Simulation summary

Crystal  Case  Functional  Total intrinsic atomic orbital charge on the outer waters [e]
[Cu(C<sub>10</sub>H<sub>12</sub>N<sub>2</sub>O<sub>8</sub>)(H<sub>2</sub>O)]³⁻ in aqueous solution  tetrahedral, singlet, ligand bound by 2 amine N and 1 carboxyl O; ligand, in any protonation state: ethylenediaminetetraacetate  ωB97M-V/SMD//B3LYP-D4 with 12 explicit outer waters  -0.93